## cubic Al4N3P (No. 215), neutral argon at an interstitial site (Ar_i), 64-atom cell, from the pure elements
optB86b-vdW results
remark: doubtful: it includes the strain energy of another functional's geometry
ΔEf: 0.64 eV

## CuAg7O4 (R-3m)
DFT-PBE results
computed occupied-unoccupied gap: 0.097 eV

## (110) rock-salt rubidium bromide surface (No. 225), 14.5 Å film
DFT-PBEsol results
mean nearest-neighbour distance: 3.359 Å
distance between the top and bottom atomic planes of the slab: 12.01 Å
minimum interatomic distance: 3.323 Å

## (110) tetragonal ordered Hf0.5Zr0.5O2 surface (No. 88), 3.6 Å film
DFT-PBEsol results
E_vac − E_VBM: 6.13 eV